Computed values

We ran LDA on LiGaSSe [P3m1] (biaxially strained by -1% in the (0001) plane) and found that its electronic DOS in a window of about ±0.2 eV centered on the Fermi energy is 0.215 states/eV per atom, its elastic strain energy is 1.055 meV/atom and its direction-averaged in-plane stress σip (positive for tension) is -0.853 GPa.